First-principles data

Within PBEsol, BeLiNaGeSe4 (I-4) is found to have a volume per atom of 22.7 Å3/atom.